Calculated properties

formula, space group, case, functional, result
Sc2Tc3Si, R-3m, -, DFT (r2SCAN), formation energy per atom -0.5 eV per atom
C2NbZr, "P4/nmm, No. 129", -, isotropic Eliashberg theory in PBEsol, superconducting Tc within the isotropic approximation to Eliashberg theory 10.2 K
orthorhombic zinc silicon nitride, "Pna21, No. 33", "temperature: 300, grain: 20, mass of: Zn, mass: 28.1", "Boltzmann equation in r²SCAN, with Zn's mass set to 28.1", "κl,avg (300 K, BTE, r2SCAN, mass of one element modified) 73.34 W m-1 K-1; lattice thermal conductivity along the most conductive direction at 300 K (BTE, r2SCAN, atomic mass of one element changed) 79.38 W m-1 K-1; lattice thermal conductivity along the least conductive direction at 300 K (BTE, r2SCAN, one element's atomic mass modified) 68.17 W m-1 K-1; r2SCAN-BTE phonon thermal conductivity anisotropy factor (highest/lowest direction) at 300 K after changing the atomic mass of one element 1.16; orientationally averaged lattice thermal conductivity κl at 300 K with monoisotopic elements and mass substitution on one species (Peierls–Boltzmann equation, r2SCAN) 75.23 W m-1 K-1; average frequency-normalised phonon broadening at 300 K from Boltzmann transport in r2SCAN with a modified mass for one element 0.59 %"
thortveitite (Sc2Si2O7), C2/m, -, hybrid DFT (HSE06), calculated band gap 6.4 eV